First-principles data

compound, space group, theory, result
La2Y2O, No. 123, r2SCAN, net magnetization 0.17 Bohr magnetons per atom
Na8Al6Si6O25, No. 146, r2SCAN, modulus of rigidity 29 GPa; Young's modulus of elasticity 71 GPa
AlGeSe3, No. 162, HSE06, calculated smallest direct gap 2.53 eV
Au2WO4, P-1, "the study of doping limits (r²SCAN+rVV10, against HSE06's band edges)", n-type dopability limit below the conduction-band minimum (CBM) 1.69 eV; p-type pinning level E_pin − E_VBM -1.49 eV